Calculated properties

Compound; Space group; System; Functional; Remark; Result
ZnMg₄S₅; R3m, no. 160; -; vdW-DF-cx; -; calculated bandgap energy 2.65 eV
WNa₂O₂F₄; C2/m, no. 12; -; HSE06; doubtful; orientationally averaged effective hole mass (harmonic average) 2.975 m_0
cubic TiS2; Fd-3m; -; PET-OMAD-S (machine-learned potential); -; "modulus of rigidity (Hill average) 28.49 GPa; Young's modulus (Voigt–Reuss–Hill average) 71.65 GPa; elastic stiffness constant C11 76.18 GPa; elastic stiffness constant C12 35.72 GPa; elastic stiffness constant C44 35.85 GPa; Poisson's ratio νH in the Hill approximation 0.257"
CuIrSc; Cmcm, no. 63; -; PET-OMAD-S (machine-learned potential); -; formation energy per atom -0.53 eV atom⁻¹
InAgIrMg; F-43m, no. 216; -; LDA; -; "average DOS within approximately ±0.2 eV of the Fermi level 0.405 states/eV per atom; mean Fermi speed 7.829 10⁵ m/s"
AlTiH₆; R-3, no. 148; with the lattice vectors of CrAlH₆; r²SCAN; -; "spin polarization around the Fermi energy 100 %; maximum local spin moment 0.643 Bohr magnetons"
Zn₂Cd₃S₄Te; Imm2, no. 44; -; PBEsol0; -; atomic volume 23.7 Å^3/atom
SnAgCuBaS₃Se; P1, no. 1; -; HSE06; doubtful: the cell and its end members may not have kept one structure; energy relative to the composition-weighted average of BaAg₂SnS₃Se and BaCu₂SnS₃Se in their P1 forms 3.741 meV/atom
Cu₃KSSe; P3m1, no. 156; -; HSE03; -; "calculated direct gap Eg,dir 2.527 eV; orientationally averaged effective hole mass (harmonic average) 0.706 m_0"
SnBa₂Ge; Amm2, no. 38; -; LDA; -; "average DOS within approximately ±0.2 eV of the Fermi level 0.395 states/eV per atom; mean Fermi speed 3.136 10⁵ m/s"
PtCs₂C₂; P-3m1, no. 164; -; GGA-PBEsol; -; calculated direct gap Eg,dir 1.228 eV
Sn₂S₂SeTe; P3m1, no. 156; ε_[1-100] = +0.5%, uniaxial; HSE06+D3(BJ); -; "average DOS within approximately ±0.2 eV of the Fermi level 0.119 states/eV per atom; E(ε) − E(0) 0.143 meV/atom; uniaxial normal stress (compression negative) 0.359 GPa"
AuTi₆As₂; P-62m, no. 189; -; HSE06; -; calculated bandgap energy 0.00 eV
monoclinic NO₂; -; at 4 gigapascals; r²SCAN+D3(BJ); -; "distance from N to its farthest first-shell neighbor 1.184 Å; volumetric change -16.95 %"
Mo2PtNi; I4/mmm; -; HISS+SOC; -; calculated bandgap energy 0.00 eV
SnSi₃; P-3m1, no. 164; -; PET-OMat-S (machine-learned potential); -; "direction-averaged lattice contribution to the thermal conductivity at 300 K 39.21 W/mK; in-plane (⊥ c) lattice thermal conductivity at 300 K 44.45 W/mK; c-axis phonon thermal conductivity κph at T = 300 K 28.75 W/mK; mean phonon thermal conductivity κph at 300 K, excluding phonon-isotope scattering 42.98 W/mK"